DFT results

At the N12 level, monoclinic SrFeN2 [P21/c] shows a density of states within about 0.4 eV of the Fermi energy of 0.599 states/eV per atom.

According to hybrid DFT (HSE06), a neutral vacant germanium site (site 10 of 12) in monoclinic ordered Sn0.125Ge0.75Si0.125 [Cm] (cell size N_atoms = 48) has a density of states within about 0.4 eV of the Fermi energy of 0.107 states/eV per atom.

At the r2SCAN+rVV10 level, TaMoRh8 [Cmmm] shows a density of states within about 0.4 eV of the Fermi energy of 1.060 states/eV per atom and a mixing energy relative to MoRh4 and TaRh4 in the I4/mmm structure of -13.38 meV atom⁻¹.

According to DFT (r2SCAN), a neutral vacant gold site in orthorhombic ZrRhPdAu [Pmmm] (cell size N_atoms = 32) (remark: doubtful: the average over energy may be far from the value at the Fermi level itself, and can even change the other way) has a density of states within about 0.4 eV of the Fermi energy of 0.142 states/eV per atom.

At the DFT-PBEsol level, rhombohedral MoW3Cr9 [R3m] shows a density of states within about 0.4 eV of the Fermi energy of 1.134 states/eV per atom and a mixing energy relative to W4Cr9 and Mo4Cr9 in the R-3m structure of -1.569 meV atom⁻¹.

At the HLE17 level, tetragonal LaRuGe3 [I4mm] shows a density of states within about 0.4 eV of the Fermi energy of 0.629 states/eV per atom.

At the MS1 level, AlGaIn6N6As2 [Cm] shows a density of states within about 0.4 eV of the Fermi energy of 0.084 states/eV per atom.

At the HSE12s level, a neutral S-on-Ni antisite (site 1 of 2) in Ni2GaS3 [Cc] (36-atom cell) shows a density of states within about 0.4 eV of the Fermi energy of 0.226 states/eV per atom.